Simulation summary

[DD-PBE0 on HSE06 geometries] hexagonal boron nitride, C–Be defect pair (CB–BeB), at the measured lattice, charge -1, spin 1/2, about Cs symmetry, nucleus: N with 1 C at 1.40 Å and 2 B at 1.44 to 1.46 Å, 1.4 Å from the atom with the most spin: ¹⁴N isotropic hyperfine coupling constant = -7.34 MHz, nitrogen-14 anisotropic hyperfine parameter (A∥ − a)/2 = 0.63 MHz, ¹⁴N nuclear quadrupole coupling constant = 1.95 MHz, spin density integrated over the atom's Voronoi cell = 0.017 electrons
[DD-PBE0 on HSE06 geometries] wurtzite GaN in P63mc, Al on Ga's site next to Li on Ga's site, charge 0, spin 1, about C1 symmetry, nucleus: N with 3 Ga at 1.95 Å and 1 Li at 2.32 Å, with the most spin, mean of 2 alike: ¹⁴N isotropic hyperfine coupling constant = 11.8 MHz, nitrogen-14 anisotropic hyperfine parameter (A∥ − a)/2 = 16.7 MHz, ¹⁴N nuclear quadrupole coupling constant = 3.92 MHz, spin density integrated over the atom's Voronoi cell = 0.720 electrons
[r²SCAN on HSE06 geometries] AlN (aluminium nitride), Pt at the Al position (PtAl), charge +2, spin 1/2, about Cs symmetry, nucleus: N with 4 Al at 1.86 to 1.91 Å, 4.78 Å from the atom with the most spin, mean of 2 alike (remark: in a test radical the isotropic part was over 25% off the all-electron value): ¹⁴N isotropic hyperfine coupling constant = 3.26 MHz, nitrogen-14 anisotropic hyperfine parameter (A∥ − a)/2 = 1.21 MHz
[HSE06] hexagonal lanthanum(III) oxide, N–N defect pair (NO–NO), charge +3, spin 1/2, on the O site with 4 La at a mean 2.39 Å and the O site with 4 La at a mean 2.39 Å, about Ci symmetry, nucleus: N with 1 N at 1.18 Å and 4 La at 2.58 to 2.99 Å, part of the defect and with the most spin, mean of 2 alike: ¹⁴N isotropic hyperfine coupling constant = 6.43 MHz, nitrogen-14 anisotropic hyperfine parameter (A∥ − a)/2 = 22.6 MHz, ¹⁴N nuclear quadrupole coupling constant = 5.03 MHz, asymmetry parameter η = 0.01, spin density integrated over the atom's Voronoi cell = 0.415 electrons, net s-electron spin within the atom's projector augmented-wave sphere = 0.007 electrons
[DD-PBE0 on HSE06 geometries] beta-trisilicon tetranitride, Tc at the Si position (TcSi), charge +1, spin 1, about Cs symmetry, nucleus: N with 2 Si at 1.73 to 1.75 Å and 1 Tc at 1.88 Å, 1.88 Å from the atom with the most spin, mean of 2 alike: ¹⁴N isotropic hyperfine coupling constant = -0.38 MHz, nitrogen-14 anisotropic hyperfine parameter (A∥ − a)/2 = 3.12 MHz, ¹⁴N nuclear quadrupole coupling constant = -1.80 MHz, spin density integrated over the atom's Voronoi cell = 0.136 electrons
[PBEsol on HSE06 geometries] sinoite (disilicon dinitride oxide), O–N defect pair (ON–NO), charge +1, spin 1/2, about C1 symmetry, nucleus: N with 2 Si at 1.66 to 1.70 Å, part of the defect and with the most spin: ¹⁴N isotropic hyperfine coupling constant = 18.6 MHz, nitrogen-14 anisotropic hyperfine parameter (A∥ − a)/2 = 30.0 MHz, ¹⁴N nuclear quadrupole coupling constant = 4.06 MHz, spin density integrated over the atom's Voronoi cell = 0.656 electrons